DFT results

Formula  Symmetry  Case  Theory  Remark  Result
corundum-type diindium trisulfide  -  point defect Fe<sub>In</sub>, substituted fraction x = 1/16  PBEsol  doubtful: two programs disagree under PBEsol  net spin magnetisation per cell 5 μ_B; max. atomic spin moment m<sub>s</sub> 3.571 μ_B
Zn<sub>4</sub>S<sub>3</sub>Te  I-42m  -  SevenNet-l3i5 (machine-learned potential)  -  elastic stiffness coefficient c<sub>44</sub> 33.71 GPa; highest Gamma-point phonon wavenumber of the calculated cell 280.2 cm^-1; Poisson's ratio from the Hill-averaged bulk and shear moduli 0.327; longitudinal acoustic velocity (polycrystalline average) 4.580 km/s; isotropic aggregate V<sub>S</sub> 2.321 km/s; Debye temperature (elastic) 274.7 K